First-principles data

Within PBE+D3(BJ), HfPdSe2Te2 (Pm, #6) is found to have a mean bond length between the Pd site and its 6 nearest neighbours of 2.678 Å.
TiPtPd2Si4 (Pm, #6) was studied in DFT-PBEsol, where its mean bond length between the Pd site and its 6 nearest neighbours equals 2.538 Å.